Simulation summary

crystal & symmetry & case & method & remark & result \\
\hline
gaseous HfHCp2Cl & - & - & ωB97X-D3(BJ) & - & dipole moment 3.69 D \\
beta-Ga₂O₃ & - & manganese substitutional on gallium, charge 0, spin 2, on the Ga site with 6 O at a mean 2.00 Å, about C1 symmetry, nucleus: Ga with 6 O at 1.90 to 2.13 Å, 3.06 Å from the atom with the most spin & r2SCAN on HSE06 geometries & - & quadrupole coupling eQVzz/h of ⁶⁹Ga 11.0 MHz; net spin on the atom (in its Voronoi cell) 0.004 electrons \\
the gas-phase dissociative electron attachment e⁻ + HfCp2H → HfCpH + Cp⁻ & - & - & PBE0-D3(BJ)//ωB97X-D3(BJ) & not checked against measurements; a ground state's spin is unsure; a structure keeps a stray imaginary mode & thermochemical threshold energy at 0 K 3.13 eV \\
amorphous phase of InGaZnO₄ (270 K/ps quench) & - & O atom (bonded to 2 In and 1 Zn; 3.73 Å from the defect) at an O vacancy (charge 0; the missing O was bonded to 2 In and 1 Zn; nearest metals Zn at 1.7 Å, In at 1.8 Å, In at 2.3 Å, Ga at 3.2 Å and Ga at 3.2 Å) & r²SCAN & not checked against measurements; a learned potential made the glass; with the core hole its sign may differ & initial-state O 1s binding-energy shift (relative to its element's mean in the defect-free film) -0.70 eV; initial-state O 1s binding-energy shift (relative to the same atom without the defect) -0.29 eV \\
the reaction CO2* → CO* + O* on Si-terminated TaSi2(10-12) & - & - & harmonic transition-state theory on rev-vdW-DF2 & this method missed its lab check on barriers; the surface itself rearranges & log10 of the forward rate constant in s⁻¹ (200 °C) 9.1; log10 of the forward rate constant in s⁻¹ (300 °C) 10.1; log10 of the forward rate constant in s⁻¹ (400 °C) 10.7; log10 of the backward rate constant in s⁻¹ (300 °C, per site at unit coverages) -4.4 \\
C₂H₅(ads) → CH₃CH(ads) + H(ads) on the Ni(111) surface & - & - & optB88-vdW//rev-vdW-DF2 & not checked against measurements & reaction energy (each species adsorbed separately) -0.22 eV \\
GaP & F-43m & Be on Ga's site at the coherent twin boundary on (111), a rotation twin, charge -1, relative to its site in the bulk on the polar fault's lower-energy side & PBEsol on rescaled r2SCAN geometries (VASP) & not checked against measurements; uncertain by about 0.005 eV from the potential step across the fault & site energy (1.2 Å from the fault's middle towards the anion face, in hexagonal stacking) 0.035 eV; site energy (2.0 Å from the fault's middle towards the cation face, in cubic stacking) 0.013 eV; site energy (5.1 Å from the fault's middle towards the cation face, in cubic stacking) 0.001 eV \\
ferroelectric o-phase (Pca21) HfO₂ (001) layer between two grounded N-terminated VN (111) contacts & - & 8 cation planes thick, rock-salt VN strained to fit the film, abrupt single-domain model, polarization counted from cubic fluorite, at the interface that the polarization points toward & r2SCAN+rVV10 & not checked against measurements; an electrode reconstructed; the film reconstructed here & areal density of contacts from the film's O to the electrode's V 2.5 per nm²; shortest length of contacts from the film's O to the electrode's V 1.89 Å; mean length of contacts from the film's O to the electrode's V 1.95 Å; areal density of contacts from the film's Hf to the electrode's N 15.3 per nm²; shortest length of contacts from the film's Hf to the electrode's N 2.17 Å; mean length of contacts from the film's Hf to the electrode's N 2.50 Å \\
pristine (101̄0)-oriented slab of wurtzite-phase ZnO & - & C atom (in C4H12HfN2; bonded to 3 H and N; C-N 1.46 Å) of the adsorbed product of the step Hf(NMe2)3* → Hf(NMe2)2* + NMe2* (earlier: Hf(NMe2)4 dissociates at its bond to NMe2), coverage = 0.75/nm2 & HSE06 ΔSCF on r2SCAN+rVV10 geometries & not checked against measurements; the product may have lower forms & core-level C 1s binding-energy shift (relative to C bonded to 3 H and N in gaseous Hf(NMe2)4) 0.22 eV \\
amorphous In-Ga-Zn-O (In:Ga:Zn = 1:3:6) & - & Zn atom (bonded to 4 O; 3.84 Å from the defect) at an O vacancy holding two H (charge 0; as two H on metals; the missing O was bonded to 1 Ga and 3 Zn; nearest metals Ga at 1.9 Å, Zn at 2.0 Å, Zn at 2.0 Å, Zn at 2.3 Å and Ga at 3.4 Å) & HSE06 on r2SCAN geometries & such values missed their lab check; a learned potential made the glass; the sign means little, as η is near 1 & quadrupole coupling C_Q of ⁶⁷Zn 22.4 MHz \\
SrTiO₃-based perovskite alloy with 1 La on the Sr sublattice and 1 Al on the Ti sublattice per 4 formula units & - & lowest arrangement found, (111) film at +2% biaxial strain, space group P1, pseudocubic axes a ≤ b ≤ c & GGA-PBEsol & not checked against measurements; functionals disagree on how polar it is; for one orientation of the dopants; omits the quantum motion that keeps real SrTiO3 non-polar; includes local shifts around the defects & mean polar displacement of Ti along a 0.023 Å; mean polar displacement of Ti along b 0.056 Å; mean polar displacement of Ti along c 0.002 Å \\
bare Cu(111) & - & Mo atom (bonded to 6 F) of intact adsorbed MoF6, coverage 1.14 per nm² & r2SCAN ΔSCF on r2SCAN+rVV10 geometries & not checked against measurements; about the mean of a spin-split line; less sure for a transition metal in a compound & core-level Mo 3d5/2 binding-energy shift (relative to Mo bonded to 6 F in gaseous MoF6, after adding the adsorbate-free surface's work function) -8.83 eV; initial-state part of the Mo 3d5/2 shift (relative to Mo bonded to 6 F in gaseous MoF6, after adding the adsorbate-free surface's work function) -3.50 eV; final-state (screening) part of the Mo 3d5/2 shift (relative to Mo bonded to 6 F in gaseous MoF6, after adding the adsorbate-free surface's work function) -5.33 eV \\
aqueous-phase ligand exchange between [Ti(H₃SiO₄)(OH)₃(H₂O)₂] and H₄SiO₄ yielding [TiO(H₃SiO₄)₂(H₂O)₃] + H₂O & - & ligand, in any protonation state: silicate & ωB97M-V/SMD//B3LYP-D4 with no outer waters & not checked against measurements, and ωB97M-V/SMD's mean absolute error on binding constants is 8.1 log units & log10 of the equilibrium constant at 25 °C 0.6; standard Gibbs energy of reaction at 25 °C -3.2 kJ/mol \\
Ge_Mo defect 4.6 Å below the Mo(100) surface & - & - & BEEF-vdW on rescaled rev-vdW-DF2 geometries & the same calculation in rev-vdW-DF2 missed its lab check on pure metals & substitution energy (Ge taken from solid Ge, Mo returned to solid Mo) 0.45 eV \\
Rh(111): N₂H₄* → 2 NH₂* & - & - & optB88-vdW//rev-vdW-DF2 & the same calculation in rev-vdW-DF2 missed its lab check & activation barrier from the adsorbed reactant 0.33 eV; energy of the transition state relative to the gas-phase reactant -1.19 eV \\
gas-phase electron-impact dissociative ionization TaCl₃Br₂ + e⁻ → Br⁺ + TaCl₃Br + 2e⁻ & - & - & ωB97M-V//ωB97X-D3(BJ) & not checked against measurements & thermochemical threshold energy at 0 K 14.43 eV \\
reaction CH₃NCCH₂* + O* → CH₃NCCH* + OH* on the Ru(101̄1) surface & - & - & optB88-vdW//rev-vdW-DF2 & not checked against measurements & reaction energy (each species adsorbed separately) 0.42 eV \\
Br-passivated 2×1 Si(100) surface with each dimer atom capped by a single Br & - & one impact of a neutral 15 eV Ar atom, incident along the normal, aimed at a point 0.1 Å from the highest atom, which is Br, on a line that passes 0.10 Å from Br 2.1 Å above the top and 0.70 Å from Si at the top, slab at 0 K, depths below the host's highest atom, negative above it & r2SCAN molecular dynamics & one trajectory, not a mean & kinetic energy of the projectile (at 66 fs) 2.95 eV \\
adsorbate-free Ag(111) surface & - & ordered monolayer of the carboxylic acid C9H18O2 (R-COOH → RCOO* + ½ H2, R = octyl), coverage 3.97 molecules nm⁻², 2 per surface cell & r2SCAN+rVV10 on rev-vdW-DF2 geometries & this kind of calculation missed its lab check; such changes were mostly too negative & change in work function on coating -0.17 eV \\
aqueous reaction of water with the SiO₂ model cluster SiF₃-OSiF₃ that breaks the Si–O bond & - & associative mechanism, in pure water, 3 extra water molecules treated explicitly & PBE0-D3(BJ)/SMD//B3LYP-D4 & this method missed its lab check & Gibbs energy barrier at 25 °C (largest rise from the reactants or any minimum reached first, even off the path) 24.2 kJ/mol; log10 of the Eyring rate per bond in s⁻¹ (25 °C, in pure water) 8.6 \\
NH₂_ads + O_ads → NH_ads + OH_ads over IrSi(011) with Si termination (cell axes b < a < c) & - & - & r2SCAN+rVV10//rev-vdW-DF2 & not checked against measurements & reaction energy (each species adsorbed separately) -0.08 eV \\
an isolated pair of neutral Li and N atoms & - & lowest electronic state found, positive if the N end is positive & scalar-relativistic r2SCAN & - & dipole moment (0.6 Å apart) -2.89 D; dipole moment (0.7 Å apart) -2.94 D; dipole moment (0.8 Å apart) -2.88 D; dipole moment (0.9 Å apart) -2.85 D; dipole moment (1 Å apart) -2.92 D; dipole moment (1.1 Å apart) -3.77 D \\
gaseous VH4 & - & name: vanadium tetrahydride & CCSD(T)//ωB97X-D3(BJ) & not checked against measurements; spin-contaminated & adiabatic ionization energy (the cation is rearranged) 6.76 eV; anion vertical detachment energy 2.69 eV \\
amorphous In-Ga-Zn-O (In:Ga:Zn = 1:3:2) & - & In atom (with a share of the trapped electrons; neighbours O at 2.08, 2.15, 2.24 and 2.64 Å; nearest metal Ga at 2.57 Å; 3.81 Å from the defect) at interstitial H (charge -1; as a hydroxyl; nearest metals Zn at 2.4 Å, Zn at 2.5 Å, Zn at 2.8 Å, In at 2.9 Å and Ga at 2.9 Å) & r²SCAN & a learned potential made the glass; metals trap two of the electrons, and in HSE06 such forms are almost never as stable as charge +1 & gain of s electrons in the atom's sphere (relative to the same atom without the defect) 0.18 \\
SiGe (F-43m) with 6.25% of the Ge atoms replaced by Sb (1.5×10²¹ cm⁻³) & - & non-SOC calculation, ordered alloy host at its undoped r2SCAN lattice constants, periodic neutral impurity array & r²SCAN & the same calculation in HSE06 missed its lab check; the sampled k-points may miss some valleys & Fermi level above the valence band edge 1.110 eV; optical effective mass of the electrons 0.392 m_e; unscreened plasma energy 2.27 eV \\
amorphous In-Ga-Zn-O (In:Ga:Zn = 5:1:6) & - & O atom (bonded to 2 In and 1 Zn at 1.91 to 2.09 Å), no defects, quench #4 & r²SCAN & such values missed their lab check; a learned potential made the glass & quadrupole coupling C_Q of ¹⁷O 5.18 MHz; field-gradient asymmetry η 0.69 \\
O at an interstitial site in amorphous In-Zn oxide (In:Zn = 1:1 at. ratio) & - & EF = Ec, μ = ½E(O₂), O_a–O_b peroxo species when q = 0, r(O_a–Zn) = 2.12 Å, r(O_a–In) = 2.19 Å, r(O_b–In) = 2.25, 2.34, 2.55 Å & r²SCAN & a learned potential made the glass; not checked against measurements, and a related check on crystals missed; one site in one model; includes a lasting rearrangement of the glass & formation energy (charge -2) 0.07 eV \\
α-quartz SiO2 & P3221 & N on O's site next to interstitial H, charge 0, atom: Si with 3 O at 1.62 Å and 1 N at 1.69 Å, 1.7 Å from the defect & PBEsol ΔSCF on r2SCAN geometries & such values missed their lab check; the frozen core may make Si's shifts 10 to 20% too large & core-level Si 2p binding-energy shift (relative to the perfect crystal) -0.43 eV \\
the reaction Ta((CH3)3CNH)(NH2)* → Ta((CH3)3CN)(NH2)* + H* on N-terminated ε-TaN(10-11) & - & - & RPBE//rev-vdW-DF2 & the barrier may be too low, as DFT didn't follow the whole path & activation barrier from the adsorbed reactant 0.58 eV \\
germanium–lutetium neutral-atom pair in isolation & - & lowest electronic state found, interaction energy divided by the bare nuclear Coulomb repulsion & scalar-relativistic r2SCAN & not checked against measurements & screening function (2.4 Å apart) -0.000166 \\
gas-phase dissociative electron attachment e⁻ + SiCl2(NCMe) → SiCl(NCMe)⁻ + Cl & - & NCMe: acetonitrile & B2GP-PLYP-D3(BJ)//ωB97X-D3(BJ) & not checked against measurements & thermochemical threshold energy at 0 K 2.63 eV \\
gas-phase dissociation RuS3⁺ (rearranged) → RuS2⁺ (rearranged) + S & - & - & ωB97M-V//ωB97X-D3(BJ) & not checked against measurements; unsure, as CCSD(T) disagrees; the double hybrid and the other functionals disagree; spin-contaminated & dissociation energy at 0 K 3.06 eV \\